DFT results

## PbCoIrO<sub>6</sub> [#149], neutral point defect F<sub>i</sub>, 27-atom cell
r2SCAN+rVV10 results
remark: doubtful: the cells may be in different spin or electronic states, so their differences needn't come from the stated change
electronic density of states near the Fermi level (within about 0.4 eV): 0.499 states/eV per atom

## LuTaO<sub>4</sub> (lutetium tantalate) [#12]
HSE06 hybrid DFT results
computed widest DOS gap near the Fermi level E<sub>F</sub>: 5.494 eV
computed energy gap between occupied and unoccupied states: 5.494 eV

## MgSe<sub>2</sub> [#12], (0 1 0) surface, 8.9 Å film
HISS+SOC results
computed E<sub>g</sub>^dir: 1.159 eV

## Mo<sub>3</sub>TiSe<sub>7</sub>Te [#1], point defect Bi<sub>Se</sub> (site 3 of 7), 1 in 14
rVV10 results
electronic density of states near the Fermi level (within about 0.4 eV): 0.586 states/eV per atom

## Ni<sub>2</sub>Ti [#194], point defect Co<sub>Ni</sub> (site 1 of 2), 1 in 24
HSE06 hybrid DFT results
electronic density of states near the Fermi level (within about 0.4 eV): 0.772 states/eV per atom

## BiPdMg<sub>2</sub> [#123]
DFT-LDA results
remark: doubtful
average Fermi velocity: 8.256 10⁵ m/s

## TiNi2Si3 [I4/mmm]
r2SCAN+rVV10 results
remark: doubtful: it includes the strain energy of another functional's geometry
enthalpy of formation: -0.55 eV/atom

## Ga<sub>4</sub>CaO<sub>7</sub> [#15], point defect Pd<sub>Ga</sub> (site 1 of 2), 6.25% Pd
r2SCAN meta-GGA results
computed widest DOS gap near the Fermi level E<sub>F</sub>: 1.240 eV
computed energy gap between occupied and unoccupied states: 1.240 eV

## La<sub>4</sub>As<sub>3</sub>Se [#13], neutral point defect As<sub>Se</sub>, 32-atom cell
WC results
electronic density of states near the Fermi level (within about 0.4 eV): 0.254 states/eV per atom

## HfV2P [Cmcm], (100) surface, 6.7 Å film
HSE06 hybrid DFT results
vacuum work function: 3.40 eV

## GaIn<sub>2</sub>AlPAs<sub>3</sub> [#8]
PET-MAD-S 1.6+D3(BJ) (machine-learned potential) results
atomic volume: 24.5 A^3/atom

## KHS (potassium bisulfide) [#63], point defect P<sub>S</sub>, 1 in 8
PBEsol+D3(BJ) results
computed widest DOS gap near the Fermi level E<sub>F</sub>: 1.888 eV
computed energy gap between occupied and unoccupied states: 0.231 eV